Task: estimate the SevenNet-0 (machine-learned potential) result for a neutral Zn vacancy (6-fold site) in La3Ag5Zn6 (space group C2/m) (28-atom cell, from the pure elements).
Answer: energy of formation 0.76 eV

Task: estimate the DFT-HSE06 result for a neutral Zr-on-Ge antisite defect in Zr4GeP2 (space group P21/m) (pure-element reservoirs, 28-atom supercell) (remark: doubtful: it includes the strain energy of another functional's geometry).
Answer: energy of formation 3.82 eV

Q: What does DFT-r2SCAN give for a neutral Se vacancy (next to 2 Cd and 2 Mg) in ordered Mg0.2Cd0.8S0.6Se0.4 (space group P1) (pure-element reservoirs, 30-atom supercell)?
A: The energy of formation is 3.55 eV.

Task: estimate the DFT-PBEsol result for a neutral Ga vacancy (site 7 of 8) in ordered GaP0.25As0.375Sb0.375 (space group P3m1) (pure-element reservoirs, 48-atom supercell).
Answer: energy of formation 3.44 eV

Task: estimate the DFT-PBEsol result for a neutral Pd vacancy (site 4 of 4) in Pd9Hf2Mg (space group P4/mmm) (pure-element reservoirs, 24-atom supercell).
Answer: energy of formation 1.93 eV

Task: estimate the DFT-PBEsol result for a neutral Ag vacancy in ZnAg2BaF8 (space group P-1) (pure-element reservoirs, 36-atom supercell).
Answer: energy of formation 1.37 eV

Task: estimate the DFT-PBEsol result for a neutral Rb vacancy in Rb2Te5 (space group C2/m) (supercell of 28 atoms, under rubidium-rich conditions).
Answer: energy of formation 2.42 eV

Task: estimate the DFT (LDA) result for a neutral As vacancy (next to 3 Al and 1 In) in InAlAsSb (space group R3m) (32-atom cell, from the pure elements) (remark: doubtful: it includes the strain energy of another functional's geometry).
Answer: energy of formation 3.24 eV

Task: estimate the DFT-r2SCAN result for the neutral B interstitial in InZr3C (space group Pm-3m) (pure-element reservoirs, 40-atom supercell).
Answer: energy of formation 0.24 eV

Q: What does DFT-HSE06 give for a neutral O vacancy (site 4 of 5) in Cs2Se2O5 (space group P1) (pure-element reservoirs, 27-atom supercell) (remark: doubtful: it includes the strain energy of another functional's geometry)?
A: The energy of formation is 2.18 eV.

Q: What does DFT-PBEsol give for a neutral Te-on-Au antisite defect in Sn3AuTe4 (space group R3m) (pure-element reservoirs, 32-atom supercell)?
A: The energy of formation is 0.48 eV.

Task: estimate the TM result for a neutral Ti-on-Zr antisite defect in ordered Zr0.5Ti0.5NbN2 (space group P3m1) (pure-element reservoirs, 32-atom supercell) (remark: doubtful: it includes the strain energy of another functional's geometry).
Answer: energy of formation 0.03 eV

Task: estimate the DFT-PBEsol result for a neutral Ti vacancy in Ti2CGe MAX phase (space group P63/mmc) (pure-element reservoirs, 32-atom supercell) (remark: doubtful).
Answer: energy of formation 4.77 eV

Task: estimate the HSE06+D3(BJ) result for a neutral S vacancy (site 1 of 3) in Sn5S6Se4 (space group P-3m1) (45-atom cell, from the pure elements) (remark: doubtful: it includes the strain energy of another functional's geometry).
Answer: energy of formation 1.85 eV

Task: estimate the DFT-HSE06 result for a neutral In interstitial in In2Ru (space group P4/mmm) (supercell of 24 atoms, under indium-rich conditions) (remark: doubtful: it includes the strain energy of another functional's geometry).
Answer: energy of formation 1.84 eV

Task: estimate the DFT-r2SCAN result for a neutral Al vacancy (site 2 of 3) in ordered In0.5Al1.5BP3 (space group P3m1) (pure-element reservoirs, 36-atom supercell).
Answer: energy of formation 4.34 eV